First-principles data

When a B atom (bonded to 3 H, and to O of the surface) of intact adsorbed BH3 on α-cristobalite SiO2(101) with OSiMe3 and OH coverages of 2.4 and 2.4 nm⁻² (coverage 0.61 × 10¹⁴ cm⁻²) is calculated with HSE06 ΔSCF on r2SCAN+rVV10 geometries (remark: its lab check passed, but had no case like this; one of several forms of this termination; at best metastable, as a reacted form is lower), the core-level B 1s binding energy (from the vacuum level of the adsorbate-free surface, calibrated to one measured line) is 193.86 eV. When a B atom (in B2H6; bonded to 4 H, and to La of the surface) of reacted B2H6 (rearranged) on bare hexagonal La2O3(0001) (coverage 0.83 per nm²) is calculated with PBEsol ΔSCF on r2SCAN+rVV10 geometries (remark: its lab check passed, but had no case like this; other products may be lower; a little less sure, as it converged slowly), the core-level B 1s binding energy (from the vacuum level of the adsorbate-free surface, calibrated to one measured line) is 193.09 eV.